formula	space group	method	remark	highest optical phonon frequency at Γ [cm⁻¹]
tetragonal NbBiSr₂O₆	P4/mmm	SevenNet-0 (machine-learned potential)	without LO-TO splitting	699